Simulation summary

Within GGA-PBEsol, CrP2 in P-6m2 is found to have a C44 of 99.17 GPa, a Poisson's ratio ν_H in the Hill approximation of 0.271, a polycrystalline longitudinal sound velocity of 7.528 km s⁻¹, a shear sound speed (polycrystalline) of 4.222 km s⁻¹ and a Θ_D (elastic) of 581.2 K.